First-principles data

According to r2SCAN, O vacancy with added F near the amorphous Al₂O₃/amorphous SiO₂ interface (2.6 Å deep in a-Al₂O₃, measured from interface 1) (remark: one site in one model; a nearby site is lower; a lower state of another sort isn't counted; a lower structure may be missing; not checked against measurements) has a binding energy (positive if bound) relative to interstitial F 5.1 Å into the amorphous Al₂O₃, Fermi level at the VBM of amorphous Al₂O₃ of 2.39 eV.